Crystal & Symmetry & Case & Method & Remark & Result \\
\hline
electron-impact fragmentation of HfF3(NH2) gas into the cation HfF2(NH2)⁺ and the atomic anion F⁻ & - & - & r²SCAN-D4//ωB97X-D3(BJ) & not checked against measurements & minimum energy thermochemically required for the reaction at 0 K 10.79 eV \\
amorphous HfO2 surface with OH at an areal density of 6.7 nm⁻² & - & C atom (bonded to H, C and N; 0.5 Å below the adsorbate-free surface's top heavy atom) of intact adsorbed imidazole, θ = 0.84 nm⁻² & HSE06 ΔSCF on r²SCAN+rVV10 geometries & its lab check passed, but had no case like this; one small patch, and a learned potential made the glass & C 1s XPS peak position on a binding-energy scale zeroed at the adsorbate-free surface's vacuum level and calibrated with one measured line 290.60 eV \\
gaseous HfH(NMe2) & - & name: (dimethylamido)hydridohafnium & ωB97M-V//ωB97X-D3(BJ) & the spin-orbit correction may lower a closed shell slightly too much & ground-state multiplicity 1 \\
hydroxylated α-Al2O3(0001) (15.3 bridging OH per nm²) with adsorbed HCl & - & intact molecule, surface coverage 0.73 nm^-2 & r²SCAN+rVV10 & at best metastable, as a reacted form is lower in r2SCAN+rVV10 & shortest H-bond distance r(H···O), adsorbate Cl-H donor 1.51 Å; maximum change in Cl–H bond length upon adsorption 0.103 Å \\
the gas-phase dissociation ZrMe4⁺ → ZrMe3 + CH3⁺ & - & - & ωB97M-V//ωB97X-D3(BJ) & not checked against measurements & fragmentation energy at 0 K 4.35 eV \\
Cu & Fm-3m & Ir on Cu's site at the 1/2⟨110⟩ 60° dislocation, Burgers vector 1/2⟨110⟩, line along ⟨110⟩, glide plane (111), one defect per 7.6 Å of line & PBEsol & - & distance between Ir and its closest neighboring atom at the core 2.5 Å; Löwdin charge on Ir at the dislocation core -0.47 e; separation between the most favourable binding site and the centre of the dislocation core 3.5 Å; excess Voronoi cell volume at its preferred segregation site in the solute-free core 5.9 % \\
ditantalum silicide (Ta2Si) & I4/mcm, No. 140 & - & r²SCAN + spin-orbit coupling & not checked against measurements & Fermi surface area (both spin channels included) 13.1 Å⁻²; Fermi velocity averaged over the Fermi surface 4.21 ×10⁵ m/s; density of states at the Fermi level 0.350 states/(eV atom) \\
reaction Ir(MeCp)(chd)* + H* → Ir(chd)* + MeCpH* on Ir(111) & - & MeCpH: 1-methylcyclopentadiene, chd: 1,3-cyclohexadiene & harmonic transition-state theory on rev-vdW-DF2 & this method missed its lab check on barriers; only an estimate, as no saddle converged & common logarithm of the rate constant of the forward reaction in s⁻¹ per site, at 200 °C and unit coverages 2.8; common logarithm of the rate constant of the forward reaction in s⁻¹ per site, at 300 °C and unit coverages 4.5; common logarithm of the rate constant of the forward reaction in s⁻¹ per site, at 400 °C and unit coverages 5.7; log10 of the reverse reaction rate per site in s⁻¹ at unit coverages and 300 °C -16.7 \\
gas-phase reaction MoOBr3 → MoBr3 + O & - & - & RPBE//PBE0-D3(BJ) & not checked against measurements & ΔH_298K of reaction 620.2 kJ/mol \\
gas-phase dissociative ionization e⁻ + MgCpBr → MgCp + Br⁺ + 2 e⁻ & - & - & B2GP-PLYP-D3(BJ)//ωB97X-D3(BJ) & not checked against measurements & minimum energy thermochemically required for the reaction at 0 K 15.92 eV \\
bare Ru(0001) & - & RuO4 adsorbed on a full inhibitor layer of N,N-dimethylaniline (bound by PhNMe2 → C8H10N* + ½ H2; 1.9 per nm²), 1.57 nm² cell & r²SCAN+rVV10 & not checked against measurements & adsorption energy for molecular (undissociated) adsorption, negative if favourable -2.67 eV \\
P42/nmc HfO2 containing 6.25 cation% Y, 6.25 cation% Sc and compensating vacancies on 3.12% of O sites & - & fully relaxed, single Hf28Y2Sc2O62 SQS & PBEsol & not checked against measurements; the tetragonal cell is distorted, and is tetragonal only on average & shortest lattice parameter of the pseudocubic cell 5.087 Å; intermediate edge length of the pseudocubic cell 5.091 Å; longest pseudocubic lattice constant 5.116 Å \\
gaseous C2F5CN & - & name: pentafluoropropionitrile & binary-encounter-Bethe (BEB) theory on Hartree-Fock orbitals with an ωB97M-V threshold & not checked against measurements; its ionization threshold is unsure & total EI cross section (15 eV) 0.143 Å²; total EI cross section (20 eV) 0.902 Å²; total EI cross section (30 eV) 3.59 Å²; total EI cross section (50 eV) 7.12 Å²; total EI cross section (70 eV) 8.72 Å²; total EI cross section (100 eV) 9.54 Å² \\
an adlayer of acac on Al/Sc-terminated Al3Sc(111) & - & 2.03 nm² cell, acac: acetylacetonate & optB88-vdW//rev-vdW-DF2 & not checked against measurements & E_f/adsorbate (mean) at 0.5 per nm², gas references CH4, H2O and H2 2.62 eV; E_f/adsorbate (mean) at 1.0 per nm², gas references CH4, H2O and H2 2.65 eV; E_f/adsorbate (mean) at 1.5 per nm², gas references CH4, H2O and H2 2.68 eV; E_f/adsorbate (mean) at 2.0 per nm², gas references CH4, H2O and H2 2.70 eV; E_f/adsorbate (mean) at 2.5 per nm², gas references CH4, H2O and H2 2.79 eV; E_f/adsorbate (mean) at 3.0 per nm², gas references CH4, H2O and H2 2.88 eV \\
Mo at the coincidence interface of Cu(111) with β-Si3N4(0001) & - & substituting on the most compressed Cu site, one solute atom per 0.50 nm², matched at 9:1 surface cells, rotated by 0°, Si3N4 strained by -0.3% and -0.3% & r2SCAN & not checked against measurements; an idealized interface, with no sites tried inside the Si3N4 & segregation energy relative to a substitutional site in bulk Cu (negative = favorable segregation) 0.09 eV \\
hafnium nitride (HfN) & Fm-3m, No. 225 & Zn dopant on a Hf site, chemical potentials bounded by the elemental phases or spontaneous vacancy formation, competing compounds not considered & RPBE on r²SCAN geometries & not checked against measurements & solution energy of Zn under Hf-rich conditions, relative to bulk Zn 2.74 eV; solution energy of Zn under N-rich conditions, relative to bulk Zn 1.97 eV \\
IGZO (InGaZnO4) & P2/m, No. 10 & In monovacancy, cation-ordered structure, lowest-energy configuration for each charge state & HSEsol & the supercell may bias an open shell's anisotropy; not checked against measurements & strain derivative of the defect formation energy, dE_f/dε, for biaxial tension in the (001) plane, q = -2, EF at the VBM -42 meV/%; linear coefficient of E_f(ε) for uniaxial stress in the [100] direction, ε > 0 in tension, charge state -2, εF at the VBM 8 meV/% \\
polar orthorhombic ZrO2 (space group Pca2₁) & - & (111) film, ε_biax = 0%, homogeneous ferroelectric switching, layer-swapping path (polar to spacer, spacer to polar) & r²SCAN+rVV10 & - & volume per cation site (TS) 33.95 Å3; theoretical energy gap (at the transition state) 4.69 eV \\
[Pb(NH3)(OH)(H2O)2]⁺ cation in water & - & SS-4 geometry, singlet spin state & ωB97M-V/SMD//B3LYP-D4 with 12 explicit outer waters & - & total IAO charge on the outer water molecules 0.05 e \\
ring-closed CH2CH2CH2CHCH adsorbed on the aluminum-terminated (100) face of RuAl & - & - & detailed balance with unit sticking on rev-vdW-DF2 & this method missed its lab check on binding energies & log10 k_des (s⁻¹) at 200 °C 6.9; log10 k_des (s⁻¹) at 300 °C 8.9; log10 k_des (s⁻¹) at 400 °C 10.2 \\
FSG (SiOF) with 7 at.% F (modeled as Si36F8O68) & - & reaction Si-O + H2O → Si-OH + H-O of one molecule with one Si-O bond, one typical bond, r = 1.62 Å, θ(Si–O–Si) = 150°, nearest neighbors of attacked Si: 4 O, of leaving O: 2 Si & r²SCAN on r²SCAN+rVV10 geometries & barely checked against measurements; the glass is a bond-switching model; probably about 0.2 eV too low, to judge by coupled cluster on molecules & transition-state energy relative to the gas-phase molecule and pristine glass 1.48 eV; activation energy relative to the molecule's lowest-energy state next to the bond 1.78 eV \\
amorphous Si3N4 film surface with NH2 and NH site densities of 4.3 and 4.3 nm⁻², respectively & - & reaction [C4H7O2]* + MoCl5 → Cl* + [C4H7O2]MoCl4 at a full inhibitor layer of butanoic acid (bound by nPrCOOH + NH2* → C4H7O2* + NH3; 4.3 per nm²), less one molecule per cell,, in-plane cell area 1.16 nm² & optB88-vdW//r²SCAN+rVV10 & not checked against measurements; its edge-sharing tetrahedra may be unusually reactive; one patch of a glass that a learned potential made; the slab has a lower form & E(adsorbed products) − E(separated reactants) -0.93 eV \\
(0001)-oriented 4H-SiC whose topmost Si atoms each carry one chemisorbed H & - & reaction Si-H* + MoOCl4 → Si-MoOCl3* + HCl, 0.98 nm² surface unit cell, gas-phase pressure of 10 Pa & transition-state theory on optB88-vdW//r²SCAN+rVV10 & r2SCAN+rVV10 missed its lab check on sticking probabilities; a lower path may exist; a spin crossing wasn't calculated; a structure isn't fully relaxed; an electron probably moves on adsorption; on the hexagonally stacked one of this polytype's two terraces; the product isn't quite the equation's; with estimated vibrations & common logarithm of the net per-site reaction rate in s⁻¹ at 150 °C, competition from other reactions ignored -25.6; common logarithm of the net per-site reaction rate in s⁻¹ at 250 °C, competition from other reactions ignored -20.9; common logarithm of the net per-site reaction rate in s⁻¹ at 350 °C, competition from other reactions ignored -17.7; common logarithm of the net per-site reaction rate in s⁻¹ at 450 °C, competition from other reactions ignored -15.3 \\
neutral N atom interacting with a neutral Lu atom in vacuum & - & lowest electronic state found, relative to the separated-atom limit & scalar-relativistic CCSD(T) & not checked against measurements & interaction energy at a separation of 1.6 Å -2.111 eV \\